First-principles data

* CaLi in P4/mmm: SevenNet-0 (machine-learned potential) mean atomic volume 31.3 Å3/atom
* B1 HfC, (001) face, t$_{film}$ = 4.7 Å: WC (remark: doubtful) E$_{vac}$ − E$_F$ 3.17 eV [observed: HfC (Fm-3m): work function = 3.4 eV]
* Al$_5$P$_3$As$_2$ in R3m, (11$\bar{2}$0) face, t$_{film}$ = 5.9 Å: PBE E$_{vac}$ − E$_{VBM}$ 5.56 eV
* SiO2 in P213, neutral O vacancy (site 2 of 2), 24-atom cell: r²SCAN average outward relaxation of the first-neighbor shell around the defect -0.358 Å
* Mo$_2$W, (010) slab, t$_{film}$ ≈ 9 Å, surface ∥ parent {110}_cubic, outermost Mo → Re: vdW-DF theoretical bandgap energy 0.00 eV
* Al$_3$Ga$_2$ in C2/m: PBEsol (remark: doubtful: it includes the strain energy of another functional's geometry) formation enthalpy 0.02 eV/atom
* Bi$_4$Hg$_2$Sr$_3$Ba in Cm: PBE electronic density of states near the Fermi level (within about 0.4 eV) 0.223 states/eV per atom
* InAl2Sb3 in I-4m2, (100) surface, 11.1 Å film: HSE06 E$_{vac}$ − E$_{VBM}$ 5.10 eV
* NiCo$_{10}$Fe$_3$ in P3m1: PBEsol a-axis length 2.454 Å, unit cell dimension c 28.20 Å
* MoNbS$_3$Se in P3m1, S-site Br (Br$_\text{S}$) (site 2 of 3), 1 of 12 replaced: PET-MAD-S 1.6 (machine-learned potential) (remark: doubtful: it includes the strain energy of another functional's geometry) energy of substitution 0.81 eV
* CdPbTe$_2$ in R$\bar{3}$m, (11$\bar{2}$0) face, t$_{film}$ = 9.0 Å: r2SCAN+rVV10 surface energy γ 0.38 J/m²
* cubic La$_2$O$_3$ in Ia$\bar{3}$, neutral O vacancy defect (Vac$_\text{O}$), 40-atom cell, La-rich growth conditions: PET-OMat-S (machine-learned potential) E$_{form}$ 0.19 eV
* AgCu in R-3m, (11-20) surface, 8.3 Å film: r²SCAN surface energy γ 1.18 J/m²
* WSiGe in Pmmn, (010) face, t$_{film}$ = 8.1 Å: PET-MAD-S 1.6 (machine-learned potential) surface energy γ 1.65 J/m²
* hcp Cd in P63/mmc: PBE a-axis length 3.004 Å, unit cell dimension c 5.923 Å, crystal density 8.062 g cm⁻³, average nearest-neighbor distance ⟨d$_{NN}$⟩ 3.004 Å, shortest nearest-neighbor distance 3.004 Å [observed: a = 2.98 Å, density = 8.65 g/cm³ (distorted hexagonal)]
* Ag2O in P42/nnm, As substituting for O, under -1.6% of biaxial strain in the (001) plane, 1 in 8: PBE energy of substitution 1.52 eV
* zinc-blende BeSe in F-43m, neutral Se interstitial, 54-atom cell: PBEsol maximum atomic displacement in the host lattice 1.153 Å
* SiGe in Imm2: HSE03 theoretical bandgap energy 1.00 eV [observed: Si0.5Ge0.5 (alloy, amorphous): optical gap = 1.45 eV (film, hydrogenated a-Si,Ge:H, about 50 at.% Ge, glow discharge, Tauc plot)]
* Au2In3Sb in R3m, neutral Sb-on-Au antisite (next to 5 In and 3 Sb), under +2% of biaxial strain in the (0001) plane (on the ordered crystal's own axes), 24-atom cell, from the pure elements: PBEsol E$_{form}$ 1.35 eV
* BaS$_2$ in C2/c: WC conduction-band effective mass 0.35 m₀
* ScSbSeTe$_2$ in R3m: optB88-vdW (remark: doubtful: it includes the strain energy of another functional's geometry) formation enthalpy -0.81 eV/atom
* Bi$_2$TeSe in R$\bar{3}$m: PET-OMat-S (machine-learned potential) formation enthalpy -0.12 eV/atom
* Bi$_4$Se$_3$Te$_3$ in Pm, neutral Bi vacancy defect (Vac$_\text{Bi}$) (site 3 of 8), 40-atom supercell, referenced to the pure elements: PBE+D3 (remark: doubtful: it includes the strain energy of another functional's geometry) E$_{form}$ 2.63 eV
* CoIrSi$_4$ in P4/mmm, (101) face, t$_{film}$ = 12.8 Å: PBEsol E$_{vac}$ − E$_F$ 5.06 eV
* LuScSbBi in R3m, (11$\bar{2}$0) face, t$_{film}$ = 8.6 Å: PW91 E$_{vac}$ − E$_F$ 4.09 eV
* AlGa$_2$In$_2$As$_5$ in R3m: PET-OMAD-S (machine-learned potential) elastic modulus C$_{44}$ 26.06 GPa, Voigt-Reuss-Hill Poisson ratio ν$_{VRH}$ 0.281, empirical-model Hv 4.558 GPa, polycrystalline P-wave velocity 4.401 km/s, isotropic aggregate V$_S$ 2.427 km/s, Debye temperature derived from elastic moduli 275.5 K
* Cd3SSeTe in P3m1, Zn substituting for Cd (site 6 of 6), 1 in 18: PBEsol energy of substitution 0.07 eV
* ZrHf$_3$SSe$_7$ in Cm, free-standing 2D crystal, 2-layer stack: PET-MAD-S 1.6+D3(BJ) (machine-learned potential) cleavage energy 0.34 J/m²
* L10 AuAg in P4/mmm, (110) surface, 10.3 Å film: PBE (remark: doubtful) shortest nearest-neighbor distance 2.880 Å
* InGaAs2 in P3m1, (11-20) surface, 8.4 Å film: r²SCAN theoretical E$_g$^dir 1.425 eV [observed: Ga0.5In0.5As (alloy, F-43m): band gap = 0.72 eV (polycrystal, 300 K, direct, n = 5e16 to 2.5e18 cm-3, photoconductivity)]
* PdSeO3 in P21/m, sheet, 1 layer: optB88-vdW direction-averaged hole mass m$_h$ (harmonic mean) 1.984 m₀
* SnTiHf$_4$Si$_2$O$_{16}$ in P$\bar{4}$m2: r²SCAN (remark: doubtful: it includes the strain energy of another functional's geometry) ΔH$_{mix}$ relative to Hf$_2$SnSiO$_8$ (I$\bar{4}$m2) and Hf$_2$TiSiO$_8$ (I$\bar{4}$m2) 2.433 meV/atom